First-principles data

compound & space group & functional & result \\
\hline
WCu$_{2}$Te$_{4}$ & P$\bar{4}$2c, tetragonal & hybrid DFT (HSE06) & calculated E$_{g}$ 0.78 eV \\
Ta2SiTe2Se2 & P21/c & r2SCAN+rVV10 & formation energy -0.60 eV atom⁻¹ \\